Calculated properties

Compound & Space group & System & Theory & Remark & Result \\
\hline
trigonal CuAu$_{2}$ClBr$_{2}$ & No. 156 & - & PBE & doubtful & average DOS within approximately ±0.2 eV of the Fermi level 0.300 states/eV per atom \\
tetragonal NiCo$_{5}$Fe$_{2}$ & No. 123 & - & MS2 & - & average DOS within approximately ±0.2 eV of the Fermi level 0.767 states/eV per atom; spin polarization near the Fermi level -57.10 %; largest atomic spin magnetic moment 2.655 Bohr magnetons \\
CuInO2 & P4mm & at 8 GPa & TPSS & - & average DOS within approximately ±0.2 eV of the Fermi level 0.269 states/eV per atom; ⟨v$_{F}$⟩ 6.067 10⁵ m/s \\
monoclinic In$_{2}$NSb & No. 8 & -1.2% [100] uniaxial strain & r2SCAN & doubtful: the average over energy may be far from the value at the Fermi level itself, and can even change the other way & average DOS within approximately ±0.2 eV of the Fermi level 0.151 states/eV per atom \\
Ti2Ta3Nb3C4 & P3m1 & -0.5% uniaxial strain along [0001] & r2SCAN & - & mean atomic volume 13.7 Å³ per atom \\
L12 titanium trialuminide & - & - & PBE & - & mean atomic volume 15.7 Å³ per atom \\
Na2AgSbO4 & P-6m2 & - & SevenNet-0 (machine-learned potential) & - & mean atomic volume 15.6 Å³ per atom \\
GeBiTe2 & R-3m & P2/m order with 50% unlike pairs & PBEsol & - & mean atomic volume 28.4 Å³ per atom \\
Zn4TeSSe2 & Pm, no. 6 & - & AM05 & - & mean atomic volume 23.1 Å³ per atom \\
hexagonal PbSi & No. 186 & - & PBE & doubtful & average DOS within approximately ±0.2 eV of the Fermi level 0.074 states/eV per atom \\
tetragonal NiMo & No. 123 & +0.8% equibiaxial strain in (001) & MACE-MPA-0 (machine-learned potential) & - & lowest optical-branch frequency at the BZ center (negative for an imaginary mode) 97.29 cm-1 \\
tetragonal strontium aluminum niobate (Sr$_{2}$AlNbO$_{6}$) & No. 123 & ε = +1.5% along [100], all other strain components zero & PBE & - & calculated band gap E$_{g}$ 0.41 eV \\
WMoS4 & - & sheet & PBEsol & - & ionization potential (IP) 5.86 eV \\
Co2Pt2PbGe & P-6m2 & - & PBEsol & - & magnetization M 0.47 μ_B/atom \\
monoclinic Nb$_{3}$TaN$_{4}$ & No. 6 & -1% [010] uniaxial strain & PBE & - & average DOS within approximately ±0.2 eV of the Fermi level 0.296 states/eV per atom \\
cubic SnCoCuAg & No. 216 & under 7.5 GPa pressure & WC & doubtful & magnetization M 0.04 μ_B/atom \\